Calculated properties

| Formula | Space group | Theory | EFG tensor eigenvalue Vzz for Cs [×10²¹ V/m²] | Cesium electric field gradient (EFG) asymmetry parameter | Cs quadrupolar coupling magnitude [MHz] | Highest NQR transition frequency for Cs [MHz] | EFG tensor eigenvalue Vzz for La [×10²¹ V/m²] | Lanthanum electric field gradient (EFG) asymmetry parameter |
|---|---|---|---|---|---|---|---|---|
| CsLaCdTe₃ | Cmcm, #63 | r2SCAN+rVV10 | 1.37 | 0.62 | 0.114 | 0.023 | 4.36 | 0.18 |